First-principles data

Crystal  Symmetry  System  Functional  Remark  Result
amorphous HfO2 on amorphous InGaZnO4  -  Hf atom (bonded to 7 O at 1.93 to 2.40 Å; bonded to the added O; 3.9 Å into the amorphous HfO2 from the interface) at interstitial O (charge +1; spin moment 1 μB; 4.2 Å into the amorphous HfO2 from the interface) in a stack  hybrid DFT (HSE06)  one small model of the interface; includes a wider rearrangement of the stack; atoms move off their sites  intrinsic-atomic-orbital (IAO) charge of Hf (ground state) 1.56 e
ferroelectric Pca2_1 Hf₀.₅Zr₀.₅O₂(001) film sandwiched between Pd(110) electrodes under short-circuit conditions  -  tFE = 8 cation layers, ordered alloy, Pd (FCC) strained to match the FE, single domain, abrupt metal/FE interfaces, P = 0 for cubic fluorite  PBEsol with a finer k-mesh on r2SCAN+rVV10 geometries  the same calculation in r2SCAN+rVV10 missed its lab check; an electrode reconstructed; includes any change in the interface's bonding  change in the electron barrier on polarization switching (pointing away from the electrode minus toward it) -0.49 eV
rhodium aluminide (RhAl)  Pm3̄m, No. 221  vacancy-mediated bismuth diffusion, on the Rh sublattice, in a pair with one Rh vacancy  PBEsol on r2SCAN geometries  not checked against measurements; an upper bound; activation energies built on it missed their lab check  migration barrier (in all three dimensions) 3.36 eV; top of the highest hop in which the guest moves (above the lowest guest-vacancy pair) 1.62 eV
GaF₃(011̄2) (5-fold-coordinated site)  -  reaction Ga* + N2H4(g) → Ga(N2H4)* at a top Ga atom (originally bonded to 5 F), 2.01 nm² supercell  rev-vdW-DF2//r2SCAN+rVV10  not checked against measurements  reaction energy of the ligand's uptake -2.38 eV
InMe3 adsorbed on amorphous Si3N4 with 4.3 F and 4.3 NH per nm²  -  molecular adsorption, coverage 0.86 nm⁻²  rev-vdW-DF2//r2SCAN+rVV10  not checked against measurements; one small patch, and a learned potential made the glass; the surface is metastable, as it has a lower form  adsorption energy (negative if bound) -0.66 eV
gas-phase oxidative-addition pathway from IrH(PF₃)₃ + H₂O to IrH₂(OH)(PF₃)₃  -  -  transition-state theory with Eckart tunneling on r2SCAN-D4//ωB97X-D3(BJ)  the same calculation in ωB97M-V missed its lab check on rates; may be far slower at low pressure  log10 of the rate constant in cm³ molecule⁻¹ s⁻¹ (100 °C, high-pressure limit) -24.9; log10 of the rate constant in cm³ molecule⁻¹ s⁻¹ (200 °C, high-pressure limit) -22.6; log10 of the rate constant in cm³ molecule⁻¹ s⁻¹ (300 °C, high-pressure limit) -21.1; log10 of the rate constant in cm³ molecule⁻¹ s⁻¹ (400 °C, high-pressure limit) -20.0
TiAlN₂  I4₁/amd, No. 141  Br bound to the Al vacancy, nearest neighbours of Br: 6 N, 3 Ti, 1 Al, one Ti displaced from its lattice site to an Al site  DFT (r2SCAN)  not checked against measurements; the small cell strains the interstitial, raising its energy; the lone vacancy reconstructs, with one Ti atom moved from its own site to a site of Al  binding energy of interstitial Br to the vacancy (positive if they attract, without zero-point energy) 2.13 eV; binding energy of interstitial Br to the vacancy (positive if they attract, with zero-point energy) 2.13 eV
polar orthorhombic (Pca21) HfO₂ with Ga on 9.38% of the cation sites and V on 9.38% of the cation sites  -  stress-free, Hf₂₆Ga₃V₃O₆₄ SQS supercell, one configuration  DFT (r2SCAN)  -  mean static permittivity (at fixed strain) 38.0; static permittivity along the long axis a (at fixed strain) 34.9; static permittivity along b (at fixed strain) 34.0; static permittivity along the polar axis c (at fixed strain) 45.1
gaseous AlMe2(Me-amd)  -  name: (N,N'-dimethylacetamidinato)dimethylaluminium  CCSD(T)//ωB97X-D3(BJ)  not checked against measurements; the ion is at best metastable; a dipole-bound anion wouldn't show in this basis  adiabatic electron affinity -0.62 eV
amorphous In-Zn-O with In:Zn = 2:1  -  In atom (bonded to 6 O; 3.82 Å from the defect) at an O vacancy (charge 0; the missing O was bonded to 2 In and 1 Zn; nearest metals In at 1.5 Å, In at 1.9 Å, Zn at 2.1 Å, Zn at 3.6 Å and In at 3.6 Å)  LAK on r2SCAN geometries  such values missed their lab check, which had only other elements; a learned potential made the glass; includes a lasting rearrangement of the glass  quadrupole coupling C_Q of ¹¹⁵In -264 MHz
O-covered GaAs(110) at a coverage of 26.6 O atoms/nm², starting from the clean surface  -  1.35 nm² supercell  r2SCAN+rVV10  a rebuilt layer, which a real surface needn't reach; from a provisional projection  mean O-As ICOHP (added O bonded to 1 As and 1 Ga, with at least one of those over 0.6 Å above it) -7.48 eV; mean O-As bond order ICOBI (added O bonded to 1 As and 1 Ga, with at least one of those over 0.6 Å above it) 0.87; mean O-Ga ICOHP (added O bonded to 1 As and 1 Ga, with at least one of those over 0.6 Å above it) -6.61 eV; mean O-Ga bond order ICOBI (added O bonded to 1 As and 1 Ga, with at least one of those over 0.6 Å above it) 0.69
antipolar o-HfO₂ (Pbca) with 12.5% of cation sites occupied by Al and 6.25% by Mo  -  stress-free, Hf₂₆Al₄Mo₂O₆₄ SQS supercell, one configuration  r2SCAN+rVV10  not checked against measurements  calculated band gap (counting any defect levels) 2.10 eV
[Zr(C₆H₅O₃)(OH)(H₂O)₄]²⁺(aq)  -  pentagonal bipyramidal, singlet, ligand bound by 1 carbonyl O and 1 phenolic O; ligand, in any protonation state: maltolate  B3LYP-D4/C-PCM with no outer waters  -  O-H bond length of the most positive H 0.972 Å; zero-point energy 557.3 kJ/mol; coordination number of Zr 7
c-indium oxide  -  nitrogen interstitial defect, charge +2, spin 1/2, about C1 symmetry, nucleus: In with 5 O at 2.09 to 2.23 Å and 1 N at 2.29 Å, 2.29 Å from the atom with the most spin  DD-PBE0 on HSE06 geometries  -  quadrupole coupling eQVzz/h of ¹¹⁵In 129 MHz; net spin on the atom (in its Voronoi cell) 0.005 electrons
bare Ru(0001) slab  -  surface Ru atom (bonded to 9 Ru, and to N of the adsorbate; 0.2 Å above the adsorbate-free surface's top heavy atom) beside intact adsorbed Hf(NEt2)4, adsorption density 0.63 nm⁻²  r2SCAN+rVV10  -  shortest bond length Ru-Ru 2.66 Å; longest bond length Ru-Ru 2.86 Å; bond length Ru-N (to the adsorbate) 2.26 Å
perovskite SrHfO3 with 1 Cd for Sr in 8 formula units  -  stress-free, space group P-4m2, pseudocubic axes a ≤ b ≤ c  PBEsol on r2SCAN+rVV10 geometries  this method missed its lab check  optical permittivity along a 4.50; optical permittivity along b 4.50; optical permittivity along c 4.63
Mg solute at the Σ19 (116)/[11̄0] symmetrical tilt grain boundary of bcc Mo  -  A = 0.61 nm² per solute  RPBE  the same calculation in r2SCAN missed its lab check  segregation energy from a substitutional site in bulk Mo (negative if bound) (most stable site) -0.94 eV
bare 4H-SiC(11-20)  -  surface Si atom (bonded to 3 C, and to N of the adsorbate; 0.1 Å below the adsorbate-free surface's top heavy atom) beside intact adsorbed aniline, coverage 0.93 per nm²  r2SCAN ΔSCF on r2SCAN+rVV10 geometries  -  core-level Si 2p3/2 binding energy (from the vacuum level of the adsorbate-free surface, calibrated to one measured line) 105.52 eV; core-level Si 2p3/2 binding-energy shift (relative to the substrate's own line) -0.01 eV; initial-state part of the Si 2p3/2 shift (relative to the substrate's own line) -0.20 eV; final-state (screening) part of the Si 2p3/2 shift (relative to the substrate's own line) 0.19 eV
Si-terminated bare CoSi₂(111) surface (outermost trilayer Si-Co-Si)  -  C atom (bonded to H and 2 C, and to Si and Co of the surface) of intact adsorbed NiCp2, adsorption density 0.91 nm⁻²  PBEsol ΔSCF on r2SCAN+rVV10 geometries  its lab check passed, but had no case like this; partly dissociated, with a bond stretched by over 18%  core-level C 1s binding energy (from the Fermi level, calibrated to one measured line) 284.55 eV
single Co adatom on the Ta(110) surface alloy with 25 at.% Cu in the outermost layer  -  -  RPBE  not checked against measurements; the adatom is metastable, as it's lower once it enters or rearranges the surface; functionals disagree on its spin; the added element's arrangement is assumed  hopping diffusion barrier in the easiest direction 0.750 eV; barrier for exchange with a surface atom 0.622 eV
single H at an O vacancy in amorphous In-Ga-Sn-Zn-O with atomic ratio In:Ga:Sn:Zn = 2:1:1:2  -  average over sites, Fermi energy at the conduction band bottom, with respect to ½O₂ and ½H₂  DFT (r2SCAN)  a learned potential made the glass; not checked against measurements  formation energy (charge +1) 2.98 eV
Sc-substituted rutile TiO₂ (8-f.u. supercell, 2 Sc_Ti, 1 oxygen vacancy)  -  most energetically favorable configuration examined, (101) film epitaxially constrained to the IrO₂ lattice, symmetry P1, ideal rutile parent-cell axes  DFT (PBEsol)  not checked against measurements; the film keeps a shear from its dopants' order  lattice constant a 4.643 Å; lattice constant b 4.476 Å; lattice constant c 3.069 Å
HfN(110)/FE-Hf₀.₅Zr₀.₅O₂(001) (Pca2_1)/HfN(110) junction at zero bias (short circuit)  -  abrupt monodomain MFM stack, ordered alloy of 8 cation layers, rs-HfN strained to the ferroelectric's lattice, P with respect to cubic fluorite  TASK on r2SCAN+rVV10 geometries  the same calculation in r2SCAN+rVV10 missed its lab check; the electrode is strained by up to 5.1%; electrons in the film probably pin an interface's barrier; includes any change in the interface's bonding  change in the electron barrier on polarization switching (pointing away from the electrode minus toward it) 0.62 eV
an antiparallel bilayer of GaSe-type InS in AbbA BaaB stacking  -  sites lettered from the bottom, anions in capitals  optB86b-vdW  not checked against measurements  interlayer spacing between the facing atomic planes 2.979 Å; interlayer shear mode of rigid layers 14.4 cm-1; interlayer breathing mode of rigid layers 27.9 cm-1
amorphous Al₂O₃ bearing 7.2 OH groups per square nanometer  -  C atom (bonded to 3 H and O; C-O 1.47 Å; one of 2 alike) of intact adsorbed SiPh(OMe)3, adsorption density 0.45 nm⁻²  r2SCAN on r2SCAN+rVV10 geometries  one small patch, and a learned potential made the glass; the surface is metastable, as it has a lower form  Bader charge of C (ground state) 0.43 e; Bader charge of C (with the core hole, counting its charge) -0.60 e; adsorbate's gain of Bader electrons with the core hole (which overstates the charge transfer) 0.09
bare W(110)  -  surface W atom (bonded to 10 W, and to 2 F of the adsorbate; 0.1 Å above the adsorbate-free surface's top heavy atom; one of 2 alike) beside reacted SF4 (split into S (on W) and 4 × F (on W)), coverage 0.88 per nm²  PBEsol ΔSCF on r2SCAN+rVV10 geometries  its lab check passed, but had no case like this; other products may be lower  core-level W 4f7/2 binding energy (from the Fermi level, calibrated to one measured line) 31.53 eV; core-level W 4f7/2 binding-energy shift (relative to the substrate's own line) 0.13 eV
OsAl  Pm-3m  In migration by the vacancy mechanism, on Os's site, paired with a vacancy of Os, rich limits set by the pure elements or spontaneous vacancies, ignoring other compounds  RPBE on r2SCAN geometries  the same calculation in r2SCAN missed its lab check; an upper bound; diffusion in real samples may be far faster  activation energy of diffusion with equilibrium vacancies (Os-rich) 3.89 eV; activation energy of diffusion with equilibrium vacancies (Al-rich) 3.17 eV
elementary step SiH₃N(CH₃)₂* → N(CH₃)₂* + SiH₃* on the Si-terminated tetragonal MoSi₂(112) slab bearing 2.4 (CH₃)₃CN species per nm²  -  supercell area of 1.65 nm²  harmonic transition-state theory on RPBE//rev-vdW-DF2  DFT didn't follow the whole path; may be too fast, as any rise to the separated fragments isn't counted  log10 of the reaction probability per collision from the gas (300 °C, if the layer doesn't block it) -28.2
rhombohedral bismuth telluride  -  phosphorus interstitial defect, Δμi = 0 for all elements, relative to the elemental phases  r2SCAN+rVV10 with HSE06 band edges  a lower state may be missing; not checked against measurements  formation energy with Fermi level in mid gap 1.97 eV; most stable charge with Fermi level in mid gap 3 e
silicon (Si)  -  indium on a lattice site paired with carbon on a lattice site, charge 0, spin 1/2, about Cs symmetry, nucleus: Si with 3 Si at 2.32 to 2.34 Å and 1 In at 2.61 Å, with the most spin, mean of 2 alike  hybrid DFT (HSE06)  the cell is far too small for this state; the isotropic part lacks core polarization  principal ²⁹Si hyperfine value (smallest in size) -3.51 MHz; principal ²⁹Si hyperfine value (middle in size) -4.29 MHz; principal ²⁹Si hyperfine value (largest in size) -41.4 MHz
SiO₂/Si(001) (model 3)  -  O atom (bonded to 2 Si at 1.61 to 1.62 Å with an angle of 155°; 4.1 Å from the defect's centre; 0.3 Å into the amorphous SiO2 from the interface) at a Si vacancy with added 3 H (charge 0; spin moment 1 μB; 3.3 Å into the Si from the interface) in a stack  r2SCAN ΔSCF on HSE06 geometries  atoms' shifts narrowly missed their lab check; one small model of the interface; the mean of any spin-split line  core-level O 1s binding-energy shift (relative to the mean line inside the amorphous SiO2 without the defect) -0.97 eV
alpha-quartz SiO2  P3221  Ge on Si's site next to interstitial Li, charge -1, atom: Li with 4 O at 1.74 to 2.18 Å, part of the defect  r2SCAN ΔSCF  such values missed their lab check, which had only other elements  core-level Li 1s binding-energy shift (relative to interstitial Li at charge +1) -4.13 eV; initial-state part of the Li 1s shift (relative to interstitial Li at charge +1) -4.07 eV; final-state (screening) part of the Li 1s shift (relative to interstitial Li at charge +1) -0.06 eV